Simulation summary

crystal	space group	method	DOS within ~0.4 eV of E_F [states/eV per atom]	ΔE_mix vs. P-4m2 Ga2NAs and P-4m2 In2NAs [meV per atom]
orthorhombic GaInNAs	Pmm2	DFT (PBEsol)	0.250	6.672